Relaxed structures from a DFT study of B on Al's site next to C on N's site in AlN (P63mc)

They can include metastable forms, forms that only their symmetry keeps from distorting, and reference structures, such as a clean host or a free molecule. Many lattices were held, and may come from another functional. Learned potentials proposed many of the starting structures, and made any amorphous part.

A supercell with the defect (79 Al, 1 B, 1 C and 79 N atoms, charge +2, net moment 1 μB), relaxed in HSE06:
160
Lattice="-12.4285 0 0 6.2142 -5.3817 9.9579 -1.5536 13.4542 0" pbc="T T T"
Al -6.238 1.794 0.006
Al -4.67 4.5 0.018
Al -12.43 7.188 -0.001
Al -9.338 7.19 0.003
Al -6.223 7.178 0.019
Al -3.102 7.202 0.013
Al -7.79 9.878 0.023
Al -6.239 12.563 0.006
Al -10.927 9.849 0.158
Al -9.335 12.613 0.159
C -11.584 12.071 0.418
N -12.198 12.425 1.775
N -4.626 -0.901 1.904
N -1.496 -0.906 1.875
N -9.31 1.761 1.876
N -6.212 1.783 1.902
N -3.098 1.78 1.896
N 0.03 1.751 1.878
N -10.873 4.47 1.896
N -7.777 4.464 1.892
N -4.658 4.489 1.937
N -1.539 4.467 1.892
N -9.317 7.161 1.898
N -6.207 7.167 1.941
N -3.102 7.178 1.932
N 0.007 7.175 1.896
N -7.759 9.865 1.918
N -4.644 9.873 1.892
N -1.515 9.872 1.871
N -7.689 -0.899 2.008
N -10.836 9.803 2.009
Al -10.833 0.865 2.447
Al -1.497 11.641 2.443
Al -7.749 0.905 2.537
Al -4.651 0.895 2.497
Al -1.54 0.887 2.486
Al -9.328 3.568 2.48
Al -6.224 3.575 2.476
Al -3.088 3.572 2.475
Al 0.012 3.564 2.483
Al -10.875 6.264 2.486
Al -7.78 6.251 2.47
Al -4.65 6.278 2.513
Al -1.533 6.26 2.472
Al -9.278 8.925 2.533
Al 0.004 8.943 2.532
Al -6.197 8.983 2.475
Al -3.086 8.991 2.464
Al -7.699 11.651 2.537
Al -4.622 11.664 2.484
Al -10.735 11.583 2.593
N 0.047 -1.78 4.344
N 1.567 0.859 4.347
N -9.29 -1.809 4.45
N -6.188 -1.79 4.423
N -3.081 -1.788 4.386
N -7.765 0.898 4.421
N -4.654 0.9 4.4
N -1.541 0.888 4.383
N -9.327 3.569 4.385
N -6.231 3.569 4.376
N -3.085 3.566 4.374
N 0.005 3.567 4.384
N -7.796 6.259 4.37
N -1.53 6.261 4.371
N 1.546 6.266 4.389
N -9.307 8.956 4.42
N -6.21 8.997 4.373
N -3.087 9.002 4.365
N -0.003 8.958 4.419
N -4.655 6.279 4.523
Al -4.656 4.388 4.908
Al -6.294 7.217 4.879
Al -3.019 7.225 4.905
Al -7.742 -0.893 5.015
Al -4.635 -0.892 4.993
Al -1.525 -0.898 4.971
Al 1.579 -0.904 5.006
Al -9.326 1.783 4.987
Al -6.211 1.784 4.997
Al -3.09 1.78 4.986
Al 0.014 1.775 4.97
Al -7.78 4.468 4.97
Al -1.542 4.469 4.979
Al 1.55 4.47 4.977
Al -9.343 7.162 4.976
Al 0.005 7.161 4.994
Al 1.558 9.846 5.007
Al -7.769 9.878 4.987
Al -4.65 9.878 4.968
Al -1.538 9.887 4.983
N -4.665 4.467 6.835
Al -4.67 6.285 6.751
N -6.249 7.191 6.798
N -3.095 7.193 6.833
N -6.231 -3.583 6.878
N -3.123 -3.6 6.88
N -0.019 -3.579 6.884
N 3.086 -3.587 6.896
N -7.766 -0.889 6.908
N -4.655 -0.892 6.889
N -1.552 -0.901 6.879
N 1.549 -0.89 6.895
N -6.214 1.808 6.897
N -3.105 1.807 6.894
N 0.003 1.79 6.876
N 3.099 1.799 6.889
N -7.77 4.499 6.884
N -1.566 4.488 6.888
N 1.545 4.483 6.882
N -9.346 7.178 6.872
N -0.025 7.169 6.897
Al -7.787 6.3 7.401
Al -6.243 8.968 7.404
Al -6.212 -1.787 7.47
Al -3.109 -1.797 7.465
Al -0.002 -1.788 7.485
Al 3.102 -1.789 7.482
Al -7.772 0.908 7.48
Al -4.659 0.902 7.475
Al -1.552 0.898 7.471
Al 1.55 0.903 7.489
Al -6.215 3.602 7.468
Al -3.117 3.602 7.482
Al -0.008 3.584 7.471
Al 3.1 3.595 7.47
Al -1.578 6.276 7.484
Al 1.534 6.276 7.466
Al -3.121 8.969 7.466
Al -0.02 8.97 7.474
Al 3.083 8.977 7.46
N -4.786 -4.636 9.325
N -7.705 6.458 9.322
N -1.596 -4.519 9.367
N 1.519 -4.485 9.373
N 4.61 -4.462 9.355
N -6.216 -1.808 9.369
N -3.137 -1.846 9.366
N -0.013 -1.792 9.385
N 3.09 -1.78 9.383
N -4.667 0.902 9.374
N -1.569 0.903 9.38
N 1.553 0.919 9.392
N 4.658 0.916 9.383
N -6.2 3.639 9.368
N -0.02 3.598 9.383
N 3.134 3.639 9.376
N -3.167 3.656 9.394
N -1.646 6.295 9.396
N 1.54 6.289 9.367
B -6.518 7.347 9.584
Al -3.156 -3.652 9.942
Al -6.276 -3.595 9.942
Al 4.696 4.557 9.938
Al 3.074 7.226 9.941
Al 3.069 -3.576 9.956
Al -4.669 -0.903 9.956
Al -1.581 -0.913 9.954
Al 4.658 -0.894 9.952
Al 1.549 4.497 9.953
